Calculated properties

formula  symmetry  case  method  substitution energy [eV]
Mg4ZnO5  R-3m  Li substituting for Mg (site 2 of 2), 1 in 16  SevenNet-0 (machine-learned potential)  2.00